Simulation summary

| Crystal | Symmetry | System | Functional | Strong-absorption edge at α = 10 × 10⁴ cm⁻¹ [eV] | 589 nm reflectivity [%] | n at 589 nm | Optical extinction coefficient at a wavelength of 589 nm | n at 193 nm | Optical extinction coefficient at a wavelength of 193 nm |
|---|---|---|---|---|---|---|---|---|---|
| AlLaSe<sub>2</sub> | #8 | at 1.5 GPa | DFT (r2SCAN) | 1.418 | 42.93 | 3.935 | 1.796 | 1.984 | 2.225 |